Simulation summary

Hg2Cd4Se5S in P3m1 / PBEsol0 / calculated Eg 1.17 eV
(0001) alpha-quartz GeO2 surface in P3_121, 9.6 Å thick film / DFT-LDA / calculated Eg 3.34 eV; vs measured: bulk GeO2 (hexagonal, quartz type, P3121): band gap = 6.6 eV